compound, symmetry, method, shear modulus G [GPa], Young modulus [GPa], measured
NaIn2Bi, Pmma, r2SCAN+rVV10, 8.4, 23.5, -
TiLiO₂, No. 8, DFT (r2SCAN), 86, 213, -
Fe₄Re, No. 69, DFT (r2SCAN), 84, 222, -
iron(III) selenide, No. 59, DFT (r2SCAN), 9, 22, -
PdCaAs, No. 62, DFT (r2SCAN), 40, 104, -
chromium(II) sulfide, No. 194, DFT (r2SCAN), 26, 70, -
CdSnGe2Te4, P4/mmm, r2SCAN+rVV10, 34, 85, -
rock salt magnesium selenide, -, DFT (r2SCAN), 47, 113, -
La2NiAl7, I41md, DFT (r2SCAN), 52, 129, -
Rh₄Cr, No. 166, DFT (r2SCAN), 145, 362, -
rock salt scandium antimonide, No. 225, DFT (r2SCAN), 41, 103, -
PtRh₁₁CrMo₃, No. 38, DFT-PBEsol, 142, 366, -
Na2WTcO6, P21/c, r2SCAN+U, 99, 241, -
FeZr₆Hf₂₅C₃₂, No. 221, DFT (r2SCAN), 183, 438, -
YAG, No. 6, DFT (r2SCAN), 76, 192, "Y3Al5O12 (Ia-3d): shear modulus = 113 GPa, Young's modulus = 283.6 GPa (ceramic)"
ZrMoN2, P63/mmc, DFT (r2SCAN), 126, 330, -